{"compound": "clean InN(101̄0) surface", "system": "reaction Ga(C2H5)3(g) → Ga(C2H5)2* + C2H5* (dissociative adsorption; Ga(C2H5)2 goes to the N atom and C2H5 to the In atom) at two bonded surface atoms (bare In and bare N), 1.61 nm² cell", "method": "r2SCAN+rVV10", "transition-state interatomic distance of the Ga–N bond made in the reaction [Å]": 2.02, "transition-state interatomic distance of the C–In bond made in the reaction [Å]": 2.73, "TS bond length of the Ga–C bond that is cleaved [Å]": 2.08, "lower-bound estimate of the transition structure's imaginary frequency [1/cm]": 73}